First-principles data

compound & space group & system & experimental value & method & remark & static k value \\
\hline
rock-salt ZnO & Fm-3m & -1.5% uniaxial strain along [111], other dimensions held & ZnO (wurtzite, P63mc): static permittivity = 8.2 (clamped (constant strain), infrared reflectivity) & PBEsol+D4 & - & 23 \\
tetragonal KO2RbZn & I4mm, tetragonal & - & - & GGA-PBEsol & - & 7 \\
calcium ferrite-type strontium scandate & - & - & - & GGA-PBEsol & - & 20 \\
tetragonal AsCa2Li2P & P-4m2, tetragonal & - & - & r²SCAN+D3(BJ) & - & 10 \\
cubic Ag2F6GaLi & Fm-3m, cubic & - & - & GGA-PBEsol & - & 18 \\
MgCdZn2O4 & Cmmm & - & - & N12 & - & 27 \\
Zn3InAlSe3S3 & P1 & - & - & GGA-PBEsol & - & 10 \\
hexagonal AsCaGaO & P63mc, hexagonal & - & - & r²SCAN+D3(BJ)-ATM & - & 13 \\
cubic IrPSe & P213, cubic & - & - & GGA-PBEsol & - & 20 \\
NaAg2ScCl6 & R-3 & - & - & GGA-PBEsol & - & 10 \\
rhombohedral BaCl6MgTl2 & R-3, rhombohedral & - & - & GGA-PBEsol & - & 11 \\
orthorhombic La3O7Ta & C2221, orthorhombic & - & - & r2SCAN meta-GGA & - & 46 \\
hexagonal barium bromide & - & uniaxial strain ε = -3% along [1-100] & - & r2SCAN meta-GGA & - & 11 \\
orthorhombic H2KPdRb & Cmcm, orthorhombic & - & - & GGA-PBEsol & doubtful & 10 \\
β-NOTa & P21/c, monoclinic & +1.6% equibiaxial strain in (010) & - & r2SCAN meta-GGA & - & 26 \\
monoclinic CdMgSSe & Pc, monoclinic & - & - & r2SCAN meta-GGA & - & 9 \\
monoclinic Al3As3GaP & Cm, monoclinic & under biaxial strain of -1.5% in the (010) plane, other dimensions fixed & - & r2SCAN meta-GGA & - & 10 \\
MgGa2Se3Te & P1 & +1.5% uniaxial strain along [010], other dimensions held & - & GGA-PBEsol & - & 10 \\
tetragonal CdCs2GeS4 & I-4, tetragonal & - & - & GGA-PBEsol & - & 11 \\
AcKSe2 & R-3m & - & - & GGA-PBEsol & - & 12 \\
2H-gallium phosphide & - & +1.5% equibiaxial strain in (11-20) & unstrained GaP (zincblende, F-43m): static permittivity = 11.1 (300 K) & BLYP & doubtful & 14 \\
monoclinic Ac2Cs2S3Se & Pm, monoclinic & uniaxially strained by +1.6% along [100], zero transverse strain & - & r2SCAN meta-GGA & - & 12 \\
orthorhombic BeS3Zn2 & Imm2, orthorhombic & at 6 GPa & - & GGA-PBEsol & - & 8 \\
tetragonal K2S4SnSr & I-42m, tetragonal & -1.5% equibiaxial strain in (001) & - & GGA-PBEsol & - & 10 \\